[DFT-r2SCAN] Ba2SrMoO6 (P21/c): field gradient Vzz (Ba) = -6.44 ×10²¹ V/m², field gradient's asymmetry (Ba) = 0.30, quadrupole coupling size (Ba) = 36.8 MHz, highest NQR line (Ba) = 18.7 MHz, field gradient Vzz (Sr) = -1.88 ×10²¹ V/m², field gradient's asymmetry (Sr) = 0.72